Calculated properties

crystal, symmetry, functional, formation energy referenced to the Fm3̄m phases of Cs₂PtI₆ and Rb₂PtI₆ [meV atom⁻¹]
PtRbCsI₆, "F4̄3m, no. 216", PBEsol, 0.498